Calculated properties

ZnV2O4(OH)2 [Pnma, orthorhombic]
functional: DFT (r2SCAN)
heat of formation: -2.02 eV per atom

Pa3Ge [P4_2/n, tetragonal]
functional: DFT (r2SCAN)
heat of formation: -0.21 eV per atom

PbPtI6 [C2/c]
functional: r²SCAN+rVV10
heat of formation: -0.36 eV per atom

Sn9Sb6OSe2 [P1]
functional: DFT (r2SCAN)
heat of formation: -0.15 eV per atom

In16Ga15Si2P31 [Pm]
functional: HSEsol
heat of formation: -0.35 eV per atom

HgPd2Te6 [R-3, rhombohedral]
functional: r²SCAN+rVV10
heat of formation: -0.23 eV per atom

Ga8Ti8O27S [P1]
functional: hybrid DFT (HSE06)
heat of formation: -2.49 eV per atom

LaBi2 [Cmce, orthorhombic]
functional: r²SCAN+rVV10
heat of formation: -0.88 eV per atom

Rb4MgBr6 [R-3c]
functional: r²SCAN+rVV10
heat of formation: -1.93 eV per atom

SnS [R-3m, rhombohedral]
functional: HSE06+D3
heat of formation: -0.41 eV per atom
lab value: SnS (Pnma): formation enthalpy = -102 kJ/mol

Rb7Er6IrS14 [R-3, rhombohedral]
functional: DFT (r2SCAN)
heat of formation: -1.92 eV per atom

KNi2Ga4 [P4/mmm]
functional: DFT (r2SCAN)
heat of formation: -0.13 eV per atom

TmTiGe [P4/nmm]
functional: DFT (r2SCAN)
heat of formation: -0.81 eV per atom

Zr2TiN4 [P2/m, monoclinic]
functional: DFT (r2SCAN)
heat of formation: -1.46 eV per atom

AcGaO3 [R-3c]
functional: r²SCAN+U
heat of formation: -3.05 eV per atom

LaRuGe [I4/mmm, tetragonal]
functional: DFT (r2SCAN)
heat of formation: -0.75 eV per atom

Ac2TeS2 [P6_3/mmc, hexagonal]
functional: r²SCAN+rVV10
heat of formation: -2.36 eV per atom

MgCrZr2N4 [I-4m2]
functional: DFT (r2SCAN)
heat of formation: -1.46 eV per atom

Y2Fe3Si5 [P4/mnc, tetragonal]
functional: DFT (r2SCAN)
heat of formation: -0.56 eV per atom

CuHgZn14 [P-6m2, hexagonal]
functional: r²SCAN+rVV10
heat of formation: 0.02 eV per atom

ZrV2O7 [Pa-3]
functional: hybrid DFT (HSE06)
heat of formation: -2.80 eV per atom

IrCuGa3 [P3m1, trigonal]
functional: DFT (r2SCAN)
heat of formation: -0.35 eV per atom

Sr2Bi2O2S3 [C2/m, monoclinic]
functional: DFT (r2SCAN)
heat of formation: -1.72 eV per atom

ordered Sn0.5Ge0.5O2 [Cmmm, orthorhombic]
functional: DFT (r2SCAN)
heat of formation: -1.79 eV per atom

Y9Co8Ga2Al5 [Pm, monoclinic]
functional: DFT (r2SCAN)
heat of formation: -0.33 eV per atom

PtOsP8F24 [R3m, rhombohedral]
functional: HSE06+D3
heat of formation: -2.34 eV per atom

Mg3Ti2N4 [P-3m1, trigonal]
functional: DFT (r2SCAN)
heat of formation: -1.37 eV per atom

CoMnV5N7 [P3m1, trigonal], nonmagnetic calculation
functional: DFT (r2SCAN)
heat of formation: -0.95 eV per atom

Fe3AlSi2 [P4/mmm, tetragonal]
functional: DFT (r2SCAN)
heat of formation: -0.27 eV per atom

RbPb26Se26F [I4mm, tetragonal]
functional: HSEsol
heat of formation: -0.66 eV per atom

Ba2NiF6 [I4/mmm, tetragonal]
functional: r²SCAN+U+rVV10
heat of formation: -3.60 eV per atom

Sm3YPt4O14 [R-3m, rhombohedral]
functional: r²SCAN+rVV10
heat of formation: -2.25 eV per atom